DFT results

r2SCAN gives La2Mg5Ag5 (space group Pmmm) an ε_2^inter(0.5 eV) of 90, an ε_2^inter(0.75 eV) of 59, an ε_2^inter(1 eV) of 38, an ε_2^inter(1.25 eV) of 26, an ε_2^inter(1.5 eV) of 20 and an ε_2^inter(2 eV) of 11. r2SCAN predicts that Zr2Au2In (space group P4/mbm) has an ε_2^inter(0.5 eV) of 39, an ε_2^inter(0.75 eV) of 36, an ε_2^inter(1 eV) of 42, an ε_2^inter(1.25 eV) of 32, an ε_2^inter(1.5 eV) of 24 and an ε_2^inter(2 eV) of 22. r2SCAN predicts that Y8CSe4S3 (space group R-3m) has an ε_2^inter(3 eV) of 2.8 and an ε_2^inter(5 eV) of 5.6. r2SCAN gives Sr2Ni4SnGe3 (space group P-4m2) an ε_2^inter(0.5 eV) of 59, an ε_2^inter(0.75 eV) of 57, an ε_2^inter(1 eV) of 34, an ε_2^inter(1.25 eV) of 24, an ε_2^inter(1.5 eV) of 17 and an ε_2^inter(2 eV) of 10. r2SCAN predicts that ScHf3As4 (space group I4/mmm) has an ε_2^inter(3 eV) of 9.6 and an ε_2^inter(5 eV) of 11. r2SCAN gives Cu2PtAl (space group F-43m) an ε_2^inter(3 eV) of 5.6 and an ε_2^inter(5 eV) of 5.8. r2SCAN predicts that Mn2RhN (space group R-3m) has an ε_2^inter(3 eV) of 15 and an ε_2^inter(5 eV) of 7.1. r2SCAN predicts that MgAgZn (space group Immm) has an ε_2^inter(0.5 eV) of 69, an ε_2^inter(0.75 eV) of 59, an ε_2^inter(1 eV) of 49, an ε_2^inter(1.25 eV) of 28, an ε_2^inter(1.5 eV) of 17 and an ε_2^inter(2 eV) of 14. r2SCAN predicts that Mg2NiIn2 (space group I4_1/amd) has an ε_2^inter(3 eV) of 10 and an ε_2^inter(5 eV) of 3.3. r2SCAN predicts that AuTi3S6 (space group R-3) has an ε_2^inter(3 eV) of 7.5 and an ε_2^inter(5 eV) of 8.0. r2SCAN predicts that YMgAlGe2 (space group P3m1) has an ε_2^inter(3 eV) of 20 and an ε_2^inter(5 eV) of 9.6. r2SCAN gives Pd6Au5Zn (space group Cmmm) an ε_2^inter(3 eV) of 9.6 and an ε_2^inter(5 eV) of 4.6.